Simulation summary

Calculations on the reaction GaCl(g) → GaCl* (adsorption of a growth species) on clean InP(111)A-2×2 (1.80 nm² cell) with HSE06-D3(BJ)//r²SCAN+rVV10 (remark: not checked against measurements) yield an adsorption energy (negative if bound) of -1.58 eV.